{"formula": "β-Si3N4(0001) with surface densities of 6.0 nm⁻² for NH2 and 6.0 nm⁻² for NH", "case": "band of the N-H stretch of weakly hydrogen-bonded NH bonded to two Si (one mode per cell) at the reacting site after the step N-HfCl3* + N2H4 → N-HfCl2(NHNH2)* + HCl (earlier: HfCl4 binds at N-H and loses Cl as HCl), cell covering 1.5 square nanometres", "xc": "PBEsol", "remark": "not checked against measurements; the product may have lower forms", "infrared intensity (per cell, field normal to the surface) [km/mol]": 19}
{"formula": "HfO2/SiO2 bilayer on (001)-oriented Si0.75Ge0.25 epitaxially strained to the Si lattice", "case": "Si atom (bonded to 1 O at 1.63 Å, 1 C at 1.86 Å and 2 Ge at 2.37 Å; bonded to the added C; 0.4 Å into the Si0.75Ge0.25 from the Si0.75Ge0.25/SiO2 interface at the channel's lower face) at a Si dangling bond (backed by two Ge and one O) with added CH3 (charge 0; 1.1 Å into the amorphous SiO2 from the Si0.75Ge0.25/SiO2 interface at the channel's lower face) in a stack", "xc": "r2SCAN ΔSCF on HSE06 geometries", "remark": "atoms' shifts narrowly missed their lab check; one small model of the interface; the alloy is an ordered stand-in; the frozen core made Si's shifts 12% too large in test molecules", "core-level Si 2p binding-energy shift (relative to the mean line inside the Si0.75Ge0.25 without the defect) [eV]": 1.04}
{"formula": "α-quartz SiO2(10-10) with 7.6 vicinal silanols per nm², after adsorbing 6.1 HF per nm²", "case": "simulation cell with a 1.31 nm² cross-section parallel to the surface", "xc": "r2SCAN+rVV10", "remark": "from a provisional projection", "mean F-Si ICOHP (added F bonded to 1 Si) [eV]": -9.05, "mean F-Si bond order ICOBI (added F bonded to 1 Si)": 0.67}
{"formula": "amorphous Ga-Zn-O with Ga:Zn = 1:1", "case": "Ga atom (neighbours O at 1.80, 1.85 and 1.87 Å; H at 1.57 Å; nearest metal Zn at 3.00 Å; 1.57 Å from the defect) at an O vacancy holding two H (charge 0; as two H on metals; the missing O was bonded to 2 Ga and 1 Zn; nearest metals Ga at 1.7 Å, Ga at 2.0 Å, Zn at 2.4 Å, Zn at 3.0 Å and Zn at 3.3 Å)", "xc": "r²SCAN", "remark": "such values missed their lab check; a learned potential made the glass", "quadrupole coupling C_Q of ⁷¹Ga [MHz]": -8.8, "field-gradient asymmetry η": 0.58}